DFT results

1. GaTaO4 [P3121]: MACE-MPA-0 (machine-learned potential) wavenumber of the lowest-lying optical phonon at the Brillouin zone centre (negative if imaginary) 17.55 cm^-1
2. Na3AsSe4 [I-43m]: GGA-PBEsol wavenumber of the lowest-lying optical phonon at the Brillouin zone centre (negative if imaginary) 54.11 cm^-1